Calculated properties

A (01-2) slab of MnFe4Ga intermetallic (P-1) was studied in r2SCAN, where its surface energy σ equals 2.15 J/m2.